double perovskite Ba2NiO6W by r²SCAN+rVV10 -> formation energy -2.7 eV per atom